Simulation summary

When HF/trifluoroacetic acid at 260 °C and 3000 Pa is calculated with PySCF (B3LYP, small basis) (remark: the pressure is the additive's, beside 1,000 Pa of HF), the helper-assisted transition-state energy on nitride is -0.44 eV, the additive-assisted fraction of nitride ER is 0.60, the energy of the additive-mediated transition state on the oxide surface is 0.11 eV, the log10 of the nitride etching rate in nm min⁻¹ is -1.69 and the log10 selectivity towards nitride is 2.13.